According to r²SCAN-D4//ωB97X-D3(BJ), the gas-phase dissociative electron attachment e⁻ + WCl5(OiPr) → WCl5⁻ + OiPr (remark: not checked against measurements) has a thermochemical threshold energy at 0 K of -0.04 eV.

According to HSE06 ΔSCF, an added N atom (bonded to 3 C at 1.56 to 1.57 Å; 0.9 Å into the 4H-SiC from the interface at the Si face (0001) of 4H-SiC) at a C dangling bond (backed by three C, a C on a Si site of the top layer) with N in place of the C (charge 0; 0.9 Å into the 4H-SiC from the interface at the Si face (0001) of 4H-SiC) in a stack of SiO2/4H-SiC (polar faces, model 4) (remark: atoms' shifts narrowly missed their lab check; one small model of the interface) has a core-level N 1s binding energy (from the valence band maximum of 4H-SiC, calibrated to one measured line) of 397.62 eV.

According to DD-RSH-CAM, Y_Ge in orthorhombic GeSe has a distance from the Y atom to its nearest neighbour, Se (charge +1) of 2.85 Å and a displacement of the Y atom from the lattice site (charge +1) of 0.58 Å.

At the r²SCAN-D4//ωB97X-D3(BJ) level, the gas-phase ion-pair formation e⁻ + Ta(NtBu)(NEt2)3 → Ta(NtBu)(NEt2)2⁻ + NEt2⁺ (rearranged) + e⁻ (remark: not checked against measurements) shows a thermochemical threshold energy at 0 K of 8.57 eV.

According to HSE06 on r²SCAN geometries, an O atom (bonded to 3 In; 3.14 Å from the defect) at interstitial H (charge -1; as H on metal; nearest metals Zn at 1.6 Å, In at 1.8 Å, In at 3.0 Å, Ga at 3.2 Å and In at 3.2 Å) in In-Ga-Zn oxide (amorphous, 4:1:1 metal atomic ratio) (remark: such values missed their lab check; a learned potential made the glass; usually not the lowest form at this charge) has a quadrupole coupling C_Q of ¹⁷O of 4.74 MHz.

At the HSE06 level, Ba on Ti's site in rutile TiO2 (space group P42/mnm) shows a distance from the Ba atom to its nearest neighbour, O (charge 0) of 2.37 Å, a displacement of the Ba atom from the lattice site (charge 0) of 0.64 Å, a distance from the Ba atom to its nearest neighbour, O (charge -2) of 2.33 Å and a displacement of the Ba atom from the lattice site (charge -2) of 0.33 Å.

At the CCSD(T)//ωB97X-D3(BJ) level, the gas-phase dissociation MoClBr3 → MoBr3 + Cl (remark: not checked against measurements; some of this molecule's thresholds have a large triples correction) shows a bond dissociation energy at 0 K of 3.40 eV.

According to TASK, Cu2Cd Laves phase (space group P63/mmc) (remark: not checked against measurements) has a Fermi surface area summed over both spins of 32.2 Å⁻², a mean Fermi velocity of 10.2 ×10⁵ m/s and a density of states at the Fermi level of 0.315 states/(eV atom).

At the scalar-relativistic r²SCAN level, the He + Rb system (two neutral atoms in free space) (lowest electronic state found, positive when Rb carries the partial positive charge) shows a dipole moment (0.7 Å apart) of 1.62 D, a dipole moment (0.8 Å apart) of 1.98 D, a dipole moment (0.9 Å apart) of 2.15 D, a dipole moment (1 Å apart) of 2.33 D, a dipole moment (1.1 Å apart) of 2.26 D and a dipole moment (1.2 Å apart) of 1.88 D.

According to r²SCAN with a full core hole, an O atom (neighbours Zn at 1.92 Å (which has 4 O), Zn at 1.94 Å (4 O), Zn at 2.12 Å (4 O), In at 2.12 Å (5 O)) in a-InGaZnO4 (cooling rate 3 K/ps) (undefected host, quenched structure no. 4, broadening width 1 eV, energies corrected to reproduce the experimental peak in ZnO) (remark: such values missed their lab check; a learned potential made the glass) has an onset of the O K-edge absorption (where the cross-section reaches 0.25 Mb) of 532.24 eV, a centroid of the O K-edge absorption (over 528 to 548 eV) of 538.72 eV and a peak energy of the O K-edge absorption (the only peak) of 534.4 eV.

According to r²SCAN+rVV10, one Hf atom on free-standing pristine monolayer 1H-MoS2 (remark: this method missed its lab check; a lower state that displaces an atom of the sheet isn't counted) has a binding energy (at its deepest site, against the free atom, positive if bound) of 2.94 eV and an energy relative to bulk Hf (at its deepest site) of 3.75 eV.

At the transition-state theory on rev-vdW-DF2//r²SCAN+rVV10 level, the reaction SiMe2(nOct)(NMe2) → C12H28NSi* + H* (by C-H scission; SiMe2(nOct)(NMe2) = (dimethylamino)dimethyl(octyl)silane) on bare ruthenium(0001) (1.57 nm² supercell, gas pressure 10 Pa) (remark: this method missed its lab check on sticking probabilities; crowded by its periodic images) shows a Arrhenius activation energy of the reaction from the adsorbed state (250 °C) of 0.21 eV, a log10 of the rate constant of the reaction from the adsorbed state in s⁻¹ (250 °C) of 10.2, a log10 of the reverse rate constant in s⁻¹ (250 °C) of 5.4 and a log10 of the reaction probability per collision (250 °C) of 0.0.

According to r²SCAN, an ordered substitutional alloy with Sb occupying 1/8 of the N sites in AlN (space group P6_3mc) (hexagonal wurtzite, P3m1-symmetric Al8N7Sb cell with no net charge, stretched along [0001], free of lateral and shear stress) has a shortest Al-N distance (among the unstrained crystal's neighbours, at the highest stress) of 1.91 Å, a longest Al-N distance (among the unstrained crystal's neighbours, at the highest stress) of 2.46 Å, a shortest Al-Sb distance (among the unstrained crystal's neighbours, at the highest stress) of 2.41 Å and a longest Al-Sb distance (among the unstrained crystal's neighbours, at the highest stress) of 2.54 Å.

According to transition-state theory on optB88-vdW//r²SCAN+rVV10, the reaction C3H9Si* + H2 → C3H10Si + H* at a full inhibitor layer of hexamethyldisilazane (bound by SiMe3(NHSiMe3) + H* → SiC3H9* + SiC3H11N; 0.7 per nm²) on methylated amorphous SiO2 (a model of SiOCH), with 2.8 Si-CH3 and 1.4 OH per nm² (1.45 nm² cell, gas at 10 Pa) (remark: r2SCAN+rVV10 missed its lab check on layers' densities and losses; one patch of a glass that a learned potential made; the slab may have a lower form) has a log10 of the net rate per site in s⁻¹, ignoring competing reactions (150 °C) of -27.9, a log10 of the net rate per site in s⁻¹, ignoring competing reactions (250 °C) of -22.1, a log10 of the net rate per site in s⁻¹, ignoring competing reactions (350 °C) of -18.1 and a log10 of the net rate per site in s⁻¹, ignoring competing reactions (450 °C) of -15.2.

According to r²SCAN+rVV10, a stack of MoS2, WS2 and WS2 (bottom to top) in AbA BaB AbA stacking (sites lettered from the bottom, anions in capitals, strained to a common lattice) (remark: not checked against measurements) has a valence band maximum relative to the vacuum above (at Γ) of -5.435 eV, a share of the valence band maximum on layer 1 from the bottom of 14 %, a share of the valence band maximum on layer 2 from the bottom of 60 %, a share of the valence band maximum on layer 3 from the bottom of 26 %, a conduction band minimum relative to the vacuum above (at K) of -4.359 eV and a share of the conduction band minimum on layer 1 from the bottom of 100 %.

According to r²SCAN+rVV10, a pseudomorphic Ni film on Au(111) (coverage of 1 monolayer) (remark: the program warned about an electronic state) has a work function of 5.00 eV, a shortest distance from the first layer to substrate Au of 2.60 Å, a Bader charge per atom of the first layer of 0.18 e, a magnitude of the top layer's Hirshfeld spin moment per atom of 0.87 μB and a top layer's d-band centre relative to the Fermi level of -1.51 eV.

According to rev-vdW-DF2//r²SCAN+rVV10, the reaction SiCl2(g) → SiCl2* (addition to dangling bonds; the Si atom bridges the two sites) at two neighbouring rebonded atoms at a step's foot (bare Si and bare Si) on otherwise hydrogen-terminated Si(001) 2x1 surface with rebonded SB-type steps (4.73 nm² supercell) (remark: not checked against measurements) has a reaction energy (from the separated reactants to the product) of -3.06 eV.

At the rev-vdW-DF2//r²SCAN+rVV10 level, an inhibitor layer of ethanol (bound by EtOH + OH* → C2H5O* + H2O) on OH-terminated amorphous Al2O3 (7.2 OH nm⁻²) (surface cell area 1.11 nm²) (remark: r2SCAN+rVV10 missed its lab check on layers' densities and losses; one patch of a glass that a learned potential made; the slab has a lower form) shows a reaction energy per added molecule (from 5.4 to 6.3 per nm²) of 0.45 eV.

According to RPBE + harmonic transition-state theory, N interstitial migration in Co (space group P6_3/mmc) (FM order, maximum over all directions, reached in the (001) plane, NH3/H2 atmosphere with 1 bar of each gas, extrapolated from the dilute limit with compound formation suppressed) (remark: this method missed its lab check on diffusivities) has a log10 of the permeability in atoms/(m s) (100 °C) of -11.2, a log10 of the permeability in atoms/(m s) (400 °C) of 4.5 and a log10 of the permeability in atoms/(m s) (800 °C) of 11.9.

According to ωB97X-D3(BJ), the transition state of the gas-phase abstraction IrF6 + H → IrF5 + HF (triplet path) (remark: spin-contaminated) has a Ir-F distance (breaking bond) of 1.84 Å, a Ir-F Mayer bond order (breaking bond) of 0.93, a H-F distance (forming bond) of 2.24 Å and a H-F Mayer bond order (forming bond) of 0.03.

According to r²SCAN, LiNi2Si (space group Fm-3m) (remark: not checked against measurements) has a ballistic conductance per area (across the (001) plane) of 1.15 ×10¹⁵ S/m², a ballistic conductance per area (across the (110) plane) of 1.19 ×10¹⁵ S/m², a ballistic conductance per area (across the (111) plane) of 1.23 ×10¹⁵ S/m² and a ballistic conductance per area (mean over all planes) of 1.19 ×10¹⁵ S/m².

According to PBEsol + Kubo-Greenwood, randomly distributed Mo_Si substitutional defects in MoSi2 (space group I4/mmm) (mean over directions with stationary atoms, defect-to-lattice-site ratio 12.2:100, or 18% of the silicon positions) (remark: not checked against measurements; the true value may be far higher, owing to localization; the host has few or slow carriers, so it may be off severalfold; run without spin, though such a defect may be magnetic; a cell changed shape, which a film might not allow) has a residual resistivity of 317 μΩ cm and a residual resistivity per defect concentration of 26 μΩ cm per % of sites.

At the ωB97M-V//ωB97X-D3(BJ) level, the gas-phase dissociative electron attachment e⁻ + Si(SiMe3)Cl2 → Si(SiMe3)Cl + Cl⁻ (remark: not checked against measurements) shows a thermochemical threshold energy at 0 K of 0.09 eV.

According to r²SCAN, a Ga atom (neighbours O at 1.79, 1.84 and 1.85 Å; H at 1.63 Å; nearest metal In at 3.11 Å; 1.63 Å from the defect) at an O vacancy holding one H (charge +1; as H on metal; the missing O was bonded to 2 In and 1 Ga; nearest metals Ga at 2.0 Å, In at 2.4 Å, In at 2.7 Å, In at 3.1 Å and In at 3.3 Å) in In-Ga-Zn oxide (amorphous, 10:1:1 metal atomic ratio) (remark: not checked against measurements; a learned potential made the glass; without the cell's charged background, about 0.2 eV higher per unit of positive charge; with the core hole its sign may differ) has an initial-state Ga 1s binding-energy shift (relative to its element's mean in the defect-free film) of 0.22 eV and an initial-state Ga 1s binding-energy shift (relative to the same atom without the defect) of 0.37 eV.